{"formula": "monoclinic Gd6As2P3Te", "sg": "No. 12", "xc": "hybrid DFT (HSE06)", "density of states N(E) averaged over approximately EF ± 0.4 eV [states/eV per atom]": 0.170, "DOS spin polarization near EF [%]": 25.80, "maximum site-projected spin moment [Bohr magnetons]": 7.071}
{"formula": "tetragonal Fe5BGe2", "sg": "No. 140", "xc": "DFT (r2SCAN)", "density of states N(E) averaged over approximately EF ± 0.4 eV [states/eV per atom]": 0.618, "DOS spin polarization near EF [%]": -50.27, "modulus of rigidity (Hill average) [GPa]": 66.74, "Young's modulus (Voigt–Reuss–Hill average) [GPa]": 172.7, "second-order elastic constant C11 [GPa]": 213.1, "second-order elastic constant C12 [GPa]": 104.5}
{"formula": "rhombohedral TiAlCu3", "sg": "No. 166", "case": "R-3m configuration, 57% heteroatomic pairs", "xc": "DFT (PBEsol)", "density of states N(E) averaged over approximately EF ± 0.4 eV [states/eV per atom]": 0.576, "DOS spin polarization near EF [%]": 7.24, "maximum site-projected spin moment [Bohr magnetons]": 0.316}
{"formula": "rhombohedral Sr8CuN4", "sg": "No. 166", "xc": "DFT (PBEsol)", "density of states N(E) averaged over approximately EF ± 0.4 eV [states/eV per atom]": 0.286}
{"formula": "orthorhombic Co2Ge3Si", "sg": "No. 39", "xc": "DFT (PBEsol)", "density of states N(E) averaged over approximately EF ± 0.4 eV [states/eV per atom]": 0.408}
{"formula": "trigonal Sn3Ge2Si", "sg": "No. 156", "xc": "DFT (LDA)", "density of states N(E) averaged over approximately EF ± 0.4 eV [states/eV per atom]": 0.140}
{"formula": "monoclinic Y6AsP4Bi", "sg": "No. 12", "case": "uniaxial ε_[001] = +1.6%, ε⊥ = 0", "xc": "DFT (LDA)", "density of states N(E) averaged over approximately EF ± 0.4 eV [states/eV per atom]": 0.158}
{"formula": "orthorhombic Ga3Al3N5Sb", "sg": "No. 25", "xc": "DFT (PBEsol)", "density of states N(E) averaged over approximately EF ± 0.4 eV [states/eV per atom]": 0.129}